DFT results

[revPBE0+SOC] rhombohedral Ga5InP7Sc [R3m]: calculated direct gap Eg,dir = 2.676 eV
[LMBJ] rhombohedral AlCdPSe [R3m]: harmonic mean of the directional hole effective masses = 0.457 m₀